DFT results

Task: estimate the r²SCAN result for phosphorus substituting for a threefold-coordinated silicon atom bonded to three nitrogen atoms close to the interface of SiO2 on Si3N4 (2.0 Å into the amorphous Si3N4 from interface 1) (remark: one site in one model; one charge is only metastable; the glass itself may hold the carrier; the same calculation in HSE06 missed its lab check).
Answer: thermodynamic charge-state transition energy (+1/0) measured from the valence band top of amorphous Si3N4 -0.34 eV